Calculated properties

Q: What does PET-MAD-S 1.6 (machine-learned potential) give for ZnO (space group F-43m)?
A: The bulk modulus is 147 GPa.
Experiment gives ZnO (hexagonal, P63mc) a bulk modulus of 143 GPa (polycrystal, 293 K).